Simulation summary

1. amorphous HfO2 with 6.7×10¹⁴ OH/cm², reaction imidazole* → imidazole at a full inhibitor layer of imidazole (bound by imidazole + OH* → C3H3N2* + H2O; 3.3 per nm²), cell footprint 1.19 nm²: rev-vdW-DF2//r2SCAN+rVV10 (remark: r2SCAN+rVV10 missed its lab check on layers' densities and losses; one patch of a glass that a learned potential made) reaction energy after desorption of the gaseous product 1.71 eV